According to Hartree-Fock, tin-site vanadium in tetragonal ZnSnSb₂ (zinc tin antimonide) [I4̄2d] (10% V-doped) has a maximum atom-resolved spin moment of 2.204 Bohr magnetons.

According to r2SCAN, Ti(V) (site 2 of 2) in monoclinic V₃Mo₈ [C2/m] (1 out of 9) has a ΔE_sub of -0.10 eV.